According to TASK, an O vacancy near the interface of amorphous Al2O3 on monolayer WSe2 (2.5 Å into the amorphous Al2O3 from interface 2, at a site bonded to 3 Al) (remark: one site in one model; one charge is only metastable; the same calculation in HSE06 missed its lab check) has an E(+1/0) − Ev, 1L-WSe2 of -0.04 eV.